Computed values

RPBE predicts that silicon replacing ruthenium at a Σ5 (210)[001] symmetrical tilt boundary in CsCl-structured RuAl (solute concentration per unit boundary area: 0.84 nm⁻²) (remark: not checked against measurements) has a segregation energy from the same sort of site in bulk RuAl (negative if bound) (most stable site) of -2.23 eV.